DFT results

| Crystal | Symmetry | Method | DFT bandgap difference (α-NaFeO2 type minus original structure) [eV] | Volume change on transformation to the α-NaFeO2-type structure [%] |
|---|---|---|---|---|
| ZnBeSe2 | I-42d | the relaxation of a second structure type (r²SCAN) | -3.15 | -15.0 |
| LiAlTe2 | I-42d | the relaxation of a second structure type (r²SCAN+rVV10) | -2.20 | -18.6 |
| chalcopyrite ZnSnAs2 | I-42d | the relaxation of a second structure type (r²SCAN) | -0.33 | -18.1 |
| chalcopyrite-type ZnGeP2 | - | the relaxation of a second structure type (r²SCAN) | -1.43 | -17.0 |